CsRbSbF5 (space group Amm2), +1.6% biaxial strain in the (100) plane by PBEsol → mean atomic volume 20.7 Å^3/atom
orthorhombic LiSb3O4Cl2 (space group Amm2, no. 38) by PBEsol → mean atomic volume 16.2 Å^3/atom